- gas-phase electron-impact dissociative ionization Si(SiH3)F3 + e⁻ → SiH3⁺ + SiF3 + 2e⁻: PBE0-D3(BJ)//ωB97X-D3(BJ) (remark: not checked against measurements) thermochemical threshold Eth(0 K) 11.65 eV
- the gas-phase dissociative electron attachment e⁻ + CoOCl2 → CoOCl⁻ + Cl: PBE0-D3(BJ)//ωB97X-D3(BJ) (remark: not checked against measurements) thermochemical threshold Eth(0 K) -0.92 eV
- gas-phase electron-impact dissociative ionization Y(OH)2 + e⁻ → OH⁺ + Y(OH) + 2e⁻: CCSD(T)//ωB97X-D3(BJ) (remark: not checked against measurements) thermochemical threshold Eth(0 K) 17.78 eV
- gas-phase dissociative electron attachment e⁻ + TiEt → Ti + C2H5⁻: PBE0-D3(BJ)//ωB97X-D3(BJ) (remark: not checked against measurements; a ground state's spin is unsure) thermochemical threshold Eth(0 K) 2.59 eV
- the gas-phase dissociative electron attachment e⁻ + WH2 → WH⁻ + H: B2GP-PLYP-D3(BJ)//ωB97X-D3(BJ) (remark: not checked against measurements; spin-contaminated) thermochemical threshold Eth(0 K) 1.99 eV
- the gas-phase dissociative electron attachment e⁻ + GaCl3(NH3) → GaCl2(NH3) + Cl⁻: ωB97M-V//ωB97X-D3(BJ) (remark: not checked against measurements) thermochemical threshold Eth(0 K) 0.90 eV
- gas-phase ion-pair formation e⁻ + chd → C6H7⁺ (SMILES [CH]1C=CC=CC1) + H⁻ + e⁻, parent molecule: 1,3-cyclohexadiene: PBE0-D3(BJ)//ωB97X-D3(BJ) (remark: not checked against measurements) thermochemical threshold Eth(0 K) 9.13 eV
- the gas-phase dissociative electron attachment e⁻ + SiHMe3 → SiHMe2⁻ + CH3: ωB97M-V//ωB97X-D3(BJ) (remark: not checked against measurements) thermochemical threshold Eth(0 K) 2.95 eV